Computed values

rev-vdW-DF2//r2SCAN+rVV10 run on amorphous SiO2 surface with an OH density of 4.1 nm⁻², etch step (*O)Si(OH)3 + H2O(g) → *OH + Si(OH)4(g) (H2O breaking the last Si-O back bond; once the site has reacted with 1 H2O), 1.45 nm² cell, Si site starting with 1.61, 1.62, 1.63 and 1.64 Å bonds to O (remark: not checked against measurements; one patch of a glass that a learned potential made; one site of one small amorphous model; the surface is metastable, as it has a lower form) finished: pre-reaction adsorption energy, negative for a bound state = -0.74 eV, ΔE_r from isolated reactants to desorbed products = 0.75 eV, energy of reaction at the most favorable site found, from isolated reactants to desorbed products = 0.61 eV, reaction energy before product desorption, relative to the separated reactants = -0.46 eV, desorption energy of the volatile product = 1.21 eV
r2SCAN+rVV10 run on otherwise H-covered Si(001)-2×1 with unrebonded SB steps, reaction PH3(g) → PH2* + H* (dissociative adsorption) at two neighbouring atoms of a step's edge (bare Si and bare Si), 4.73 nm² cell (remark: not checked against measurements) finished: adsorption energy prior to reaction, negative for binding = -0.93 eV, E_rxn (product vs. separated reactants) = -2.45 eV